crystal & system & theory & remark & result \\
\hline
clean TiN(100) surface & reaction [C4H9S]* + LaCp3 → C5H5* + [C4H9S]La(C5H5)2 (LaCp3 = tris(cyclopentadienyl)lanthanum) at a full inhibitor layer of butanethiol (bound by BuSH → C4H9S* + ½ H2; 5.6 per nm²), 1.78 nm² surface unit cell, gas-phase pressure of 10 Pa & transition-state theory on r²SCAN+rVV10 & not checked against measurements; an inhibitor lifts off the surface, over an unknown barrier; from a constrained structure, not a true saddle; the final products' energy is unknown; the reference layer relaxed to a lower form; with estimated vibrations & log10(net TOF / s⁻¹) at 150 °C, without competing reactions -47.3; log10(net TOF / s⁻¹) at 250 °C, without competing reactions -38.5; log10(net TOF / s⁻¹) at 350 °C, without competing reactions -32.5 \\
a-Al$_{2}$O$_{3}$ (7.2 OH/nm²) & reaction O-H* + MoCl5 → O-MoCl4* + HCl at a full inhibitor layer of octylphosphonic acid (bound by OctPO3H2 → OctPO3H2*; 4.5 per nm²), less one molecule per cell,, 1.11 nm² periodic slab model & r²SCAN+rVV10 & not checked against measurements; a product has no bond to the surface, and might desorb; a surface atom is drawn up, over an unknown barrier; one patch of a glass that a learned potential made; the reference layer relaxed to a lower form; the slab has a lower form & ΔE, separated reactants → separated products -0.85 eV \\
methylated amorphous SiO2 (a model of SiOCH), with 2.8 Si-CH3 and 1.4 OH per nm², carrying the product of O-H* + Mo(MeCp)(CO)2(NO) → O-Mo(CO)2(NO)* + MeCpH & reaction Mo(CO)2(NO)* + H2 → MoH(CO)2(NO)* + H* (with that H on an atom that held the fragment), 1.45 nm² surface unit cell, gas-phase pressure of 10 Pa & transition-state theory on r²SCAN+rVV10 & not checked against measurements; one patch of a glass that a learned potential made; the product can fall back, so it assumes a further step that takes 1 s; the slab may have a lower form; with estimated vibrations & log10(net TOF / s⁻¹) at 150 °C, without competing reactions -20.2; log10(net TOF / s⁻¹) at 250 °C, without competing reactions -18.5; log10(net TOF / s⁻¹) at 350 °C, without competing reactions -17.4; log10(net TOF / s⁻¹) at 450 °C, without competing reactions -16.6 \\
bare Cu(111) & reaction Ru(EtCp)2 → C14H17Ru* + H* (by C-H scission; Ru(EtCp)2 = bis(ethylcyclopentadienyl)ruthenium) at a full inhibitor layer of isopropanol (bound by iPrOH → C3H7O* + ½ H2; 3.4 per nm²), 1.48 nm² cell, gas at 10 Pa & transition-state theory on rev-vdW-DF2//r²SCAN+rVV10 & not checked against measurements; assumes that the H is carried off; the inhibitors move aside, over an unknown barrier; with estimated vibrations & log10(net TOF / s⁻¹) at 150 °C, without competing reactions -18.1; log10(net TOF / s⁻¹) at 250 °C, without competing reactions -14.8; log10(net TOF / s⁻¹) at 350 °C, without competing reactions -12.4 \\
a-HfO$_{2}$ (6.7 OH/nm²) & reaction [C4H4N]* + Hf(NMe2)4 → NMe2* + [C4H4N]Hf(NMe2)3 (Hf(NMe2)4 = tetrakis(dimethylamido)hafnium) at a full inhibitor layer of pyrrole (bound by pyrrole + OH* → C4H4N* + H2O; 3.3 per nm²), less one molecule per cell,, 1.19 nm² surface unit cell, gas-phase pressure of 10 Pa & transition-state theory on optB88-vdW//r²SCAN+rVV10 & not checked against measurements; from a constrained structure, not a true saddle; one patch of a glass that a learned potential made; the products lie above the transition state; with estimated vibrations & log10(net TOF / s⁻¹) at 150 °C, without competing reactions -0.1; log10(net TOF / s⁻¹) at 250 °C, without competing reactions -0.8; log10(net TOF / s⁻¹) at 350 °C, without competing reactions -1.6 \\
amorphous Si3N4 with 4.3 NH2 and 4.3 NH per nm², carrying the product of N-H* + Ru(dmpd)2 → N-Ru(dmpd)* + Hdmpd & reaction Ru(dmpd)* + H2 → RuH* + Hdmpd, 1.16 nm² periodic slab model & r²SCAN+rVV10 & one patch of a glass that a learned potential made; the precursor's own reaction is doubtful; the saddle covers only part of the step; the slab has a lower form & H–C separation at the saddle point for the bond that forms 1.65 Å; Ru–H separation at the saddle point for the bond that forms 1.63 Å; H-H separation in the transition state, bond broken in the reaction 1.72 Å; lower limit on the imaginary-mode wavenumber at the TS 679 cm-1 \\
bare Ru(0001) slab & reaction Ru(EtCp)2 → C14H17Ru* + H* (by C-H scission; Ru(EtCp)2 = bis(ethylcyclopentadienyl)ruthenium) at a full inhibitor layer of chlorotrimethylsilane (bound by SiMe3Cl → SiC3H8Cl* + ½ H2; 2.5 per nm²), less one molecule per cell,, 1.57 nm² surface unit cell, gas-phase pressure of 10 Pa & transition-state theory on rev-vdW-DF2//r²SCAN+rVV10 & not checked against measurements; assumes that the H is carried off; the inhibitors move aside, over an unknown barrier; with estimated vibrations & log10(net TOF / s⁻¹) at 150 °C, without competing reactions 1.7; log10(net TOF / s⁻¹) at 250 °C, without competing reactions 1.0; log10(net TOF / s⁻¹) at 350 °C, without competing reactions 0.7 \\
bare Mo(110) slab & reaction CoCp2 → C10H9Co* + H* (by C-H scission; CoCp2 = bis(cyclopentadienyl)cobalt), 1.12 nm² periodic slab model & r²SCAN+rVV10 & crowded by its periodic images & Bader charge of the reacting Mo atom at the transition state 0.31 e; Bader charge of the reacting C atom at the transition state -0.40 e; Bader charge of the reacting H atom at the transition state -0.17 e \\